grain boundary diffusion of O along the Σ5 (310)[001] symmetric tilt grain boundary in fcc Ir
functional: r²SCAN
remark: this method missed its lab check
substitutional O energy relative to the most stable O site there: 0.43 eV
interstitial O energy relative to the most stable O site there: 0.00 eV

interphase-boundary diffusion of O along coincidence-matched Ir(111)/N-terminated WC-prototype TaN(0001), periodic interface cell with 16:13 surface cells, 13.9° between the lattices, TaN strain 2.7% × 2.7%
functional: r²SCAN
remark: this method missed its lab check; an idealized interface
substitutional O energy relative to the most stable O site there: 0.60 eV

O diffusion along the coincidence interface of Cu(001) with TiN(001), matched at 13:9 surface cells, rotated by 33.7°, TiN strained by 1.5% and 1.5%
functional: PBEsol
remark: the same calculation in r2SCAN missed its lab check; an idealized interface
substitutional O energy relative to the most stable O site there: 0.07 eV
interstitial O energy relative to the most stable O site there: 0.00 eV

O diffusion along the Σ17 (410)[001] symmetric tilt grain boundary in fcc Cu
functional: RPBE
remark: the same calculation in r2SCAN missed its lab check
substitutional O energy relative to the most stable O site there: 0.29 eV
interstitial O energy relative to the most stable O site there: 0.00 eV

O diffusion along the (21-31) twin boundary in hcp Ru
functional: PBEsol
remark: the same calculation in r2SCAN missed its lab check
substitutional O energy relative to the most stable O site there: 0.65 eV
interstitial O energy relative to the most stable O site there: 0.00 eV

O diffusion along the coincidence interface of Ru(0001) with O-terminated α-quartz SiO2(0001), periodic interface cell with 13:4 surface cells, 13.9° between the lattices, SiO₂ strain -0.9% × -0.9%
functional: r²SCAN
remark: this method missed its lab check; an idealized interface
substitutional O energy relative to the most stable O site there: 1.21 eV

intergranular diffusion of oxygen along the Σ3(111)[1-10] symmetrical tilt boundary of bcc molybdenum
functional: RPBE
remark: the same calculation in r2SCAN missed its lab check
substitutional O energy relative to the most stable O site there: 0.76 eV
interstitial O energy relative to the most stable O site there: 0.00 eV